DFT results

Calculations on a magnesium interstitial defect (Mgᵢ) in zinc blende aluminium arsenide (space group No. 216) (defects of charge +2 at 1 × 10²⁰ cm⁻³, no scattering by free electrons or holes) with r²SCAN + T-matrix and Boltzmann transport (remark: this method missed its lab check on dopants that give free carriers; the defect's scattering is probably a little low) yield a LTC at 300 K with the defect modelled as massless and altering only the interatomic force constants of 53.5 W m⁻¹ K⁻¹.